First-principles data

Compound  Symmetry  Theory  Formation enthalpy [eV/atom]
Pb₃ZrPtSe₇  #107  DFT-PBEsol  -0.41